In2MoO3 (P1) / r²SCAN / density ρ: 6.87 g/cm³ / ΔE vs. competing phases: 63 meV per atom / cohesion energy: 4.67 eV per atom / density of states at the Fermi level: 0.13 per eV per atom
Cu3In2Ga3P2S6 (I-42m) / HSE06 / theoretical band gap: 1.8 eV
VCr2P3 (P6_3/mcm) / r²SCAN / incompressibility: 114 GPa
Zr3TaRe6Zn2 (P3m1) / r²SCAN / incompressibility: 236 GPa
CuWNO6 (P-1) / r2SCAN+rVV10 / mean atomic volume: 12 Å3/atom
Ag2InAlO4 (Pc) / r²SCAN / formation energy from the elements: -1.5 eV per atom
ZnAlN (P6_3mc) / r²SCAN / mean atomic volume: 14 Å3/atom
HfTaMoSe6 (C2) / r2SCAN+rVV10 / site magnetic moment (max.): 0.32 μ_B
MgZn3Se4 (I-42m) / r²SCAN / elastic shear modulus: 26 GPa / Young's modulus (Y): 67 GPa
Li23Mg6V3N16 (I-43m), double counting: fixed, bands: pbesol, kelvin: 600 / PBEsol+DMFT at 600 K with a fixed double counting, paramagnetic / PM-state E_gap (DMFT): 0.0 eV / mass renormalisation factor within DMFT: 1.63 / coefficient of the T-linear electronic heat capacity per formula unit in DMFT: 78.1 mJ/(mol K²) / largest long-lived local moment along one axis in paramagnetic DMFT: 0.67 μ_B / largest single-axis instantaneous local moment from dynamical mean-field theory: 1.67 μ_B
Cr2Ga2C (P6_3/mmc) / r²SCAN / elastic shear modulus: 96 GPa / Young's modulus (Y): 234 GPa
PdGa2O5 (C2/c) / r²SCAN / magnetization M: 0.0 μB per atom
YV6S8 (P1) / r²SCAN / incompressibility: 68 GPa
Mo3Mn8In (P-4m2) / r²SCAN / mean atomic volume: 14 Å3/atom
Fe2Ni3Si3 (Cmcm), double counting: fixed, bands: r2scan, kelvin: 600 / r2SCAN+DMFT at 600 K with a fixed double counting, paramagnetic / PM-state E_gap (DMFT): 0.0 eV / largest long-lived local moment along one axis in paramagnetic DMFT: 1.07 μ_B / largest single-axis instantaneous local moment from dynamical mean-field theory: 1.94 μ_B
bismuth sesquioxide (P3_1) / r²SCAN / formation energy from the elements: -1.2 eV per atom [measured: Bi2O3 (P21/c): formation enthalpy -137.1 kcal/mol (291 K)]
vanadium(IV) oxide (Cmcm) / r2SCAN+U / density ρ: 3.86 g/cm³ / ΔE vs. competing phases: 25 meV per atom [measured: VO2 (P21/c): density 4.68 g/cm³]
bixbyite diindium trioxide / HSE06 / magnetization M: 0.0 μB per atom
Y5N4 (P-3m1) / r²SCAN / magnetization M: 0.0 μB per atom
Mn3Fe4Co (I4/mmm) / r²SCAN / incompressibility: 147 GPa
Sc3CrC2N2 (P6_3/mmc) / r²SCAN / theoretical band gap: 0.0 eV
LaY2RhAl3Si2 (Amm2) / r²SCAN / incompressibility: 95 GPa
Co2CrGa Heusler alloy / r²SCAN / elastic shear modulus: 94 GPa / Young's modulus (Y): 246 GPa
Tc5RuSb (P2_1/m) / r²SCAN / formation energy from the elements: 0.0 eV per atom